Computed values

We ran HSE06+D3 on monoclinic CdPbI4 (space group C2/m) and found that its mean spacing of the layers is 7.113 Å.

When triclinic PtSnTaS6 (space group P1) is calculated with r2SCAN+rVV10 (remark: doubtful: the cell's symmetry or starting geometry may have kept it from a lower structure), the density of states within about 0.4 eV of the Fermi level is 0.322 states/eV per atom.

We ran HSE06 hybrid DFT on hexagonal Zn3Au2PdZr3(10-10) surface (space group P-62m) (6.4 Å film) (remark: doubtful: it includes the strain energy of another functional's geometry) and found that its surface energy is 1.90 J/m².

When CoPt5 (space group Cmmm) is calculated with DFT (PBEsol), the density of states within about 0.2 eV of the Fermi level is 1.312 states/eV per atom, the spin polarisation near the Fermi level is -31.07 % and the largest spin moment on one atom is 2.071 μB.

When rhombohedral ZrSc2N2 (space group R-3m) is calculated with PET-OMat-S (machine-learned potential), the lowest optical phonon at the zone centre (negative if imaginary) is 145.3 cm⁻¹.

When orthorhombic In2CuCa(010) surface (space group Cmcm) (16.0 Å film) is calculated with BLYP, the work function is 2.68 eV.

We ran r2SCAN meta-GGA on a neutral Ru vacancy (8-fold site) in Ru2CoNi2Al3 (space group R3m) (32-atom cell) and found that its density of states within about 0.4 eV of the Fermi level is 0.468 states/eV per atom, its spin polarisation near the Fermi level is -26.92 %, its net spin moment of the cell is 11.22 μB and its largest spin moment on one atom is 2.186 μB.

We ran mTASK on the (110) surface of YAgCuIn (space group F-43m) (9.5 Å film) and found that its density of states within about 0.2 eV of the Fermi level is 0.433 states/eV per atom.

When Na replacing Al (4-fold site) in brownmillerite-type Al2Ca2O5 (1 in 8) is calculated with DFT (PBEsol) (remark: doubtful: the moment doesn't fit the electron count, so bands are partly filled on this k-mesh), the net spin moment of the cell is 1.778 μB and the largest spin moment on one atom is 0.340 μB.

We ran HSE06 hybrid DFT on Sb replacing Li in layered NbLiO2 (1 in 8) and found that its lattice constant a is 2.906 Å, its lattice constant c is 11.33 Å, its mean distance from the doped site to its 6 nearest neighbours is 2.469 Å and its change in volume per atom is 9.937 %.

When a (100) film of Rh2YB2C (about 8 Å thick, with Cu for the outermost Rh) is calculated with DFT (PBEsol), the net moment is 0.02 μB per atom.

We ran HSE06 hybrid DFT on tetragonal CoTa4Si (space group I422) and found that its density of states within about 0.2 eV of the Fermi level is 0.709 states/eV per atom.